Simulation summary

formula & space group & case & method & remark & result \\
\hline
monoclinic SnMgLi$_2$S$_4$ & No. 10 & on the lattice of Li2MgSnSe4 & r²SCAN & without LO-TO splitting & highest Γ-point phonon frequency 321 1/cm \\
rhombohedral NiRu & No. 166 & - & optB86b-vdW & - & cell volume per atom 12 A^3/atom \\